Computed values

Q: What does r²SCAN give for a cadmium-on-zinc substitution (Cd_Zn) (site 2 of 3) in tetragonal ordered CaZn2Ga1.5Al0.5 [P-4m2] (1 in 16)?
A: The substitution energy is 0.29 eV.